{"formula": "hydroxylated (001) surface of anatase TiO2, bearing 4.7 terminal OH groups per square nanometre", "case": "reaction OH* + EtOH → OEt* + H2O (surface group's replacement), 1.28 nm² simulation cell", "xc": "r2SCAN+rVV10", "product-state bond length of the newly formed Ti–O bond [Å]": 1.82}